Simulation summary

PET-MAD-S 1.6 (machine-learned potential) predicts that Ba3SrS2H4 (Cm, No. 8) has an atomic volume of 24 A^3/atom.
r²SCAN gives K2Li3AgV2O8 (P-4) an atomic volume of 13 A^3/atom.
r2SCAN+SOC gives Ru2GeSi (Fm-3m) an atomic volume of 13 A^3/atom.
PBEsol predicts that TaPd (P4/nmm, No. 129) has an atomic volume of 16 A^3/atom.